{"compound": "Mo3 Si8 W1", "space_group": "Immm", "system": "(010)-oriented surface, 7.8-Å-thick slab", "method": "DFT (PBEsol)", "specific surface energy [J/m2]": 2.64}
{"compound": "Pt1 Si2 Ti1", "space_group": "Pmn21", "system": "(100)-oriented surface, 4.0-Å-thick slab", "method": "DFT-LDA", "remark": "doubtful: it includes the strain energy of another functional's geometry", "specific surface energy [J/m2]": 1.61}